First-principles data

formula & space group & case & method & calculated E$_{g}$ [eV] \\
\hline
In$_{3}$Al$_{2}$PAs$_{4}$ & Imm2 & - & N12-SX & 1.6 \\
IrCu & - & (110)-oriented film, thickness ≈ 8 Å, indexed as {110} in the underlying tetragonal cell, Ni substituted for the outermost Cu & DFT-PBEsol & 0.0 \\
MoPt2 & Immm & (100) surface, 5.5 Å film & DFT-HSE06 & 0.0 \\
PtPdSi$_{2}$ & Pmc2$_{1}$ & (010) facet, 12.0 Å thick & DFT (LDA) & 0.0 \\